First-principles data

DFT-PBEsol predicts that the Ru solute atom at the (110) surface of Mo [Im-3m, no. 229] (surface: vicinal (5 4 -1), unreconstructed, step direction: [1-11], terrace width: 11.5 Å, line density: 1 Ru per 8.1 Å of step, site: step foot, top layer, substituting Mo) (remark: converged only to about 0.04 eV) has a work function minus that of the bare surface of 0.00 eV.